r²SCAN gives hexagonal LaCuSi (P63/mmc) a lowest optical phonon at the zone centre (negative if imaginary) of 81.12 cm⁻¹.
GGA-PBEsol gives trigonal InAl2NP2 (P3m1) a lowest optical phonon at the zone centre (negative if imaginary) of 71.04 cm⁻¹.
r²SCAN predicts that rhombohedral Zr2PdAl3 (R-3m) has a lowest optical phonon at the zone centre (negative if imaginary) of 121.1 cm⁻¹.
GGA-PBEsol gives trigonal VTi2SiC4 (P3m1) (-1.5% uniaxial strain along [11-20], other dimensions held) a lowest optical phonon at the zone centre (negative if imaginary) of 77.95 cm⁻¹.